Simulation summary

a Si dangling bond (backed by three Si) near the interface of HfO2/SiO2 on Si(001), 0.4 Å into the Si from interface 1, the upper (001) face of Si against SiO2, total charge +1, reaction: Si-H + H on an anion → bare Si + H2 / HSE06 (remark: one path at one site in one model; this method missed its lab check) / energy of the transition state relative to the neutral dangling bond alone, H2 in the gas and a hole at the valence edge of Si 0.76 eV
near-interface trivalent silicon (two Si back bonds, one O back bond), HfO2 on Si(001), 0.4 Å into the Si from interface 1, the upper (001) face of Si against HfO2, total charge +1, reaction: Si-H + H on an anion → bare Si + H2 / r2SCAN (remark: one path at one site in one model; a doubtful saddle; no saddle lies above both ends; more than one step, with one saddle converged; the same calculation in HSE06 missed its lab check) / energy of the transition state relative to the neutral dangling bond alone, H2 in the gas and a hole at the valence edge of Si 0.07 eV